At the RPBE level, one adsorbed Hf atom on the bare (100) surface of TaC (remark: the same calculation in r2SCAN+rVV10 missed its lab check on barriers) shows a lowest-barrier direction's hop activation energy of 0.095 eV.
At the r2SCAN+rVV10 level, a Na monomer on Ni(100) (remark: this method missed its lab check on barriers) shows a lowest-barrier direction's hop activation energy of 0.068 eV.
According to RPBE, a single Co adatom on the Mo_0.75Pb_0.25 top layer of Mo(110) (remark: not checked against measurements; a lower route may have been missed; the adatom is metastable, as it's lower once it enters or rearranges the surface; the added element's arrangement is assumed) has a lowest-barrier direction's hop activation energy of 1.068 eV.
According to r2SCAN+rVV10, a Ge monomer on Cu(100) (remark: this method missed its lab check on barriers) has a lowest-barrier direction's hop activation energy of 0.743 eV and a surface exchange barrier of 0.783 eV.
At the r2SCAN+rVV10 level, a single Ag atom adsorbed on the Au(111) surface at a biaxial tensile strain of 3% (remark: not checked against measurements) shows a lowest-barrier direction's hop activation energy of 0.099 eV.
At the HSE06//r2SCAN+rVV10 level, a single Ta adatom on monolayer WSe2 under 1.5% of biaxial tension (remark: the same calculation in r2SCAN+rVV10 missed its lab check on barriers; the adatom is metastable, as it's lower once it enters or rearranges the surface; it may sink or react before it hops) shows a lowest-barrier direction's hop activation energy of 0.631 eV.
At the r2SCAN+rVV10 level, an individual magnesium adatom on the surface of monolayer 1T-PtSe2 (remark: this method missed its lab check on barriers) shows a lowest-barrier direction's hop activation energy of 0.292 eV.
At the r2SCAN+rVV10 level, an individual hafnium adatom on the surface of monolayer 1T-SnS2 (remark: this method missed its lab check on barriers; may depend on the cell and k-mesh) shows a lowest-barrier direction's hop activation energy of 0.793 eV.